First-principles data

tetragonal CrB (I41/amd), (110) surface, 5.1 Å film
functional: revPBE
remark: doubtful
DOS near E_F (about ±0.2 eV): 0.776 states/eV per atom

TaMoN (P4/nmm)
functional: vdW-DF2
DOS near E_F (about ±0.2 eV): 0.292 states/eV per atom